optB88-vdW//rev-vdW-DF2 run on elementary step SiH2I2* → SiH2I* + I* on the Co/Si-terminated CoSi(100) surface precovered by 1.3 iPr-amd nm⁻², 1.56 nm² cell, iPr-amd: N,N'-diisopropylacetamidinate (remark: the same calculation in rev-vdW-DF2 missed its lab check on clean surfaces' barriers) finished: activation energy from the adsorbed reactant = 0.58 eV, Ea,rev (from separately adsorbed products) = 1.51 eV, TS energy vs. gas-phase reactant = -1.51 eV
DD-PBE0 on HSE06 geometries run on zinc(II) oxide, Rh atom occupying a Zn lattice site (RhZn), charge 0, spin 3/2, about C3v symmetry, nucleus: Zn with 4 O at 1.96 to 1.98 Å, 3.27 Å from the atom with the most spin, mean of 6 alike (remark: the isotropic part lacks core polarization) finished: a_iso(⁶⁷Zn) = -0.79 MHz, Zn-67 anisotropic HFCC A_dip (A∥ = A_iso + 2A_dip) = -0.19 MHz
LDA run on 4-layer stack of MoSi2N4 in AbBcBbA CaAbAaC AbBcBbA BcCaCcB stacking, atomic planes listed from the bottom, A/B/C for anions and a/b/c for cations (remark: not checked against measurements) finished: V_2 − V_1 (mean electrostatic potential at each layer's atoms, layers numbered from the bottom) = -128.0 mV, V_3 − V_2 (mean electrostatic potential at each layer's atoms, layers numbered from the bottom) = 133.2 mV, V_4 − V_3 (mean electrostatic potential at each layer's atoms, layers numbered from the bottom) = 131.4 mV
r2SCAN on HSE06 geometries run on wurtzite AlN (P63mc), Zn on Al's site, charge +1, spin 1, about Cs symmetry, nucleus: N with 4 Al at 1.88 to 1.91 Å, 2.98 Å from the atom with the most spin, mean of 3 alike finished: ¹⁴N nuclear quadrupole coupling constant = 0.35 MHz, atomic spin population (Voronoi partitioning) = 0.051 electrons
rev-vdW-DF2//r2SCAN+rVV10 run on clean (2×1)-reconstructed Si0.75Ge0.25(001) under −1.0% epitaxial strain, matched to Si, reaction Se (adatom) + Si (top layer) → Se (top layer) + Si (adatom) (an adatom's exchange into the top layer), 2.36 nm² supercell (remark: not checked against measurements; a bare dimer is flat rather than buckled in some state; one random arrangement of the alloy) finished: reaction energy ΔE = 0.25 eV
LAK on r2SCAN geometries run on amorphous oxide with a metal composition of In:Ga:Zn = 2:3:1, O atom (bonded to 2 In and 1 Ga at 1.81 to 2.18 Å), quenched structure 4, no defects (remark: such values missed their lab check; a learned potential made the glass) finished: C_Q(¹⁷O) = 4.92 MHz
RPBE+D4 run on Ru replacing Si at the CoSi2(111)/graphene-bilayer coincidence interface (Si-terminated CoSi2), 1 solute per 1.10 nm², 3:7 surface-cell coincidence, twist 10.9°, graphene strain 0.1% and 0.1% (remark: the same calculation in r2SCAN missed its lab check; an idealized interface, with no sites tried inside the graphene) finished: Rice-Wang change in cleavage work per impurity atom (negative when embrittling), impurity left on the CoSi2 side of the cleaved interface = -0.04 eV
HSE06 ΔSCF on r2SCAN+rVV10 geometries run on bare Si(100), with buckled dimers (p(2×2)), Ti atom (bonded to 4 I, and to Si of the surface) of intact adsorbed TiI4, coverage 0.85 per nm² (remark: its lab check passed, but had no case like this; its calibration, in a metal, may not carry over; at best metastable, as a reacted form is lower; less sure, as electrons probably drifted into a level that the hole pulls down; about the mean of a spin-split line; less sure for a transition metal in a compound) finished: Ti 2p3/2 binding energy (referenced to the vacuum level of the adsorbate-free surface, calibrated to one measured line) = 459.51 eV
HSE06 on r2SCAN geometries run on amorphous In-Zn oxide (In:Zn = 1:1), O atom (bonded to 2 In and 1 Zn; 3.29 Å from the defect) at interstitial H (charge -1; as H on metal; nearest metals In at 1.8 Å, In at 2.7 Å, Zn at 2.9 Å, In at 2.9 Å and Zn at 3.5 Å) (remark: such values missed their lab check; a learned potential made the glass; the structure isn't a minimum in HSE06; usually not the lowest form at this charge) finished: C_Q(¹⁷O) = 5.69 MHz
B3LYP-D4/C-PCM with no outer waters run on aqueous [Sc(C2HO4)(H2O)5]²⁺, distorted pentagonal bipyramidal, singlet, ligand bound by 2 carboxyl O, protonated at carboxyl O; ligand, in any protonation state: oxalate finished: minimum Sc–O_carboxyl bond distance = 2.128 Å, maximum bond length d(Sc–O) to the ligand's carboxyl oxygen = 2.261 Å, min. Sc–water bond length = 2.154 Å, Sc–H2O bond length (max) = 2.224 Å
PBE0-D3(BJ)/SMD//B3LYP-D4 run on H3O⁺-mediated In–Sb bond hydrolysis in In(OH)2(H2O)–SbH2 (InSb cluster model) in aqueous solution, 3 additional explicit water molecules, 1 M etchant, hydrolysis (remark: this method missed its lab check; includes the metal's uptake of water; the metal may hold too few waters) finished: relative free energy of TS2 at 25 °C (In-Sb cleavage, separated reactants taken as zero) = 58.0 kJ/mol, Gibbs energy ΔG of the post-reactive complex relative to the reactants at infinite separation (25 °C) = 38.9 kJ/mol
DD-r2SCAN run on beta-Ga2O3 (C2/m), Li on Ga's site next to interstitial H, on the Ga site with 4 O neighbours at a mean 1.84 Å, net spin 2 μB at charge +1 and 1 μB at charge 0 (remark: such values missed their lab check) finished: vertical transition energy for radiative electron capture, initial charge state +1 = 2.25 eV, Franck-Condon photoionization energy for electron release from charge 0 = 5.00 eV
DD-r2SCAN run on α-quartz SiO2 (P3221), C on O's site next to C on Si's site, in its lowest form at each charge (remark: not checked against measurements) finished: ε(+/0) − Ev = 5.17 eV
ωB97M(2) with measured sublimation enthalpies run on the reaction WF6(g) + 3 HCOOH(g) → W(s) + 3 CO2(g) + 6 HF(g) (remark: the same calculation in ωB97M-V missed its lab check) finished: ΔrH(298 K) = 1.76 eV
r2SCAN+rVV10 run on NH2/H-terminated GaN(10-10) (NH2 on every top Ga, H on every top N) with 1.0 HF nm⁻² adsorbed, 0.99 nm² supercell finished: average Bader charge on added H atoms coordinated to 1 N = 0.40 e, mean bonded H-N interatomic distance, added H attached to 1 N = 1.025 Å
HSE06 on r2SCAN geometries run on amorphous In-Zn oxide (In:Zn = 1:5), O atom (neighbours Zn at 1.89 Å (which has 4 O), Zn at 1.95 Å (4 O), Zn at 1.97 Å (4 O), Zn at 2.07 Å (4 O); 3.86 Å from the defect) at an O vacancy (charge 0; the missing O was bonded to 2 In and 2 Zn; nearest metals In at 1.5 Å, Zn at 2.0 Å, In at 2.5 Å, Zn at 2.5 Å and Zn at 3.3 Å) (remark: such values missed their lab check; a learned potential made the glass; includes a lasting rearrangement of the glass) finished: C_Q(¹⁷O) = 1.42 MHz, EFG asymmetry parameter η = 0.73